[r²SCAN] orthorhombic O7 Sc3 Ta1 (C222_1): ρ_calc = 5.55 g/cm³
[r2SCAN+U] orthorhombic Al1 Cr1 F5 (Immm): ρ_calc = 3.45 g/cm³